{"compound": "pyrite-type zinc dioxide", "system": "temperature: 600, bands: hse06, doping: 21", "method": "Boltzmann transport at a constant relaxation time (r²SCAN's bands fitted to HSE06's, with spin-orbit coupling)", "Seebeck coefficient at 600 K and a hole concentration of 10²¹ cm⁻³ in the constant relaxation time approximation [uV/K]": 151, "hole conductivity effective mass at p = 10²¹ cm⁻³ and 600 K [mₑ]": 1.28, "Nv*K* at 600 K for a hole density of 10²¹ cm⁻³": 3.7, "peak thermoelectric power factor (PF) for holes at 600 K with a constant relaxation time of 10 fs [μW/(cm K²)]": 50.0, "doping-optimized p-type power factor along the most favorable axis at 600 K for a 10 fs scattering time [μW/(cm K²)]": 50.0, "p-type PF_best/PF_worst at 600 K and the optimal doping for the best axis": 1.0}